Ag in place of one Ru atom 0.2 Å below the Ru/Si-terminated CsCl-type RuSi(110) surface by BEEF-vdW on rescaled rev-vdW-DF2 geometries (remark: the same calculation in rev-vdW-DF2 missed its lab check on pure metals) → formation energy of substitutional Ag on the Ru site (referenced to the elemental solids) 1.24 eV
the gas-phase reaction WOCl4(OH2) → WOCl4 + H2O by PBE0-D3(BJ) → interatomic distance from tungsten to the oxygen atom of the leaving ligand in the reactant 2.420 angstrom, overall Wiberg-Mayer bond order between the leaving ligand and the rest of the complex 0.18, relaxed force constant of the cleaved bond, before cleavage 52 N/m, net Bader charge on the leaving group in the reactant 0.04 e, electronic dissociation energy with fragments kept at their geometries in the reactant 75 kJ/mol
single In adatom on the Ta(110) surface, unreacted with the surface by GGA-PBEsol (remark: the same calculation in r2SCAN+rVV10 missed its lab check) → −E$_{ads}$, relative to the free atom (positive for stable adsorption) 3.09 eV
tetragonal Al$_3$Ru$_2$ in I4/mmm, No. 139, N bound to the Ru vacancy by r2SCAN+rVV10 on rescaled r2SCAN geometries (remark: not checked against measurements) → log10 of the vacancy concentration per host atom required to trap 50% of the N at 100 °C -15.5, log10 of the vacancy concentration per host atom required to trap 50% of the N at 400 °C -8.8, log10 of the vacancy concentration per host atom required to trap 50% of the N at 800 °C -5.7
wz-GaN with a cation-site B concentration of 8.33%, (0001) film, -3% biaxial strain, one Ga$_{44}$B$_4$N$_{48}$ SQS, single-domain by r2SCAN+rVV10 (remark: not checked against measurements) → piezoelectric stress coefficient e$_{31}$ -0.71 C m⁻², piezoelectric stress coefficient e$_{15}$ -0.46 C m⁻², piezoelectric modulus e$_{31}$,f of a laterally clamped film -0.72 C m⁻²
reaction Al(Me-amd)(C2H5)2* → Al(C2H5)2* + Me-amd* on Al-terminated RuAl(100), Me-amd: N,N'-dimethylacetamidinate by harmonic transition-state theory on optB88-vdW//rev-vdW-DF2 (remark: the same calculation in rev-vdW-DF2 missed its lab check on barriers) → log₁₀ of the forward rate constant k$_f$ (s⁻¹) at 200 °C 7.5, log₁₀ of the forward rate constant k$_f$ (s⁻¹) at 300 °C 8.5, log₁₀ of the forward rate constant k$_f$ (s⁻¹) at 400 °C 9.3, base-10 logarithm of the per-site reverse rate constant in s⁻¹ at 300 °C and unit coverages 7.7, common logarithm of the reaction probability per molecule striking the surface from the gas at 300 °C 0.0
InGaZnO4 in P2/m, N on O's site next to interstitial H, with its cations ordered, in its lowest form at each charge by HSE06 (remark: not checked against measurements) → change in defect formation energy at -1.5% volumetric strain under hydrostatic deformation, charge state 0 78 meV, change in defect formation energy at +1.5% volumetric strain under hydrostatic deformation, charge state 0 -76 meV, E$_{form}$(ε$_{biax}$ = -2%) − E$_{form}$(ε$_{biax}$ = 0), (001) plane, q = 0 14 meV, E$_{form}$(ε$_{biax}$ = +2%) − E$_{form}$(ε$_{biax}$ = 0), (001) plane, q = 0 28 meV, strain-induced shift in formation energy for charge state q = 0, uniaxial stress along [100], ε = -1% -2 meV, strain-induced shift in formation energy for charge state q = 0, uniaxial stress along [100], ε = +1% 3 meV
the gas-phase dissociation HfCl2(OMe)2⁻ → HfCl2(OMe)⁻ + OCH3 by ωB97M-V//ωB97X-D3(BJ) (remark: not checked against measurements) → dissociation energy D_0 4.41 eV
the gas-phase protolysis Zn(C2H5)2 + HN(CH3)2 → Zn(N(CH3)2)(C2H5) + C2H6 by PBE0-D3(BJ)//ωB97X-D3(BJ) → Δ$_r$H(298 K) -40.7 kJ/mol
RuO(CH3)F3 adsorbed on Ru(0001) by rev-vdW-DF2 (remark: this method missed its lab check) → formation energy E$_f$ with respect to solid ruthenium and gaseous CH$_4$, HF, H$_2$O and H$_2$ 0.55 eV
ZrCp2 adsorbed on Si-terminated ZrSi2(021) (axes c < a < b) by optB88-vdW//rev-vdW-DF2 (remark: the same calculation in rev-vdW-DF2 missed its lab check) → formation energy E$_f$ with respect to solid zirconium and gaseous CH$_4$ and H$_2$ 7.89 eV
atomic F adsorbed on Al-terminated θ-CuAl2(001) by detailed balance with unit sticking on RPBE//rev-vdW-DF2 (remark: the same calculation in rev-vdW-DF2 missed its lab check on binding energies) → log10(k$_d$/s⁻¹) for desorption at 200 °C -41.0, log10(k$_d$/s⁻¹) for desorption at 300 °C -31.4, log10(k$_d$/s⁻¹) for desorption at 400 °C -24.6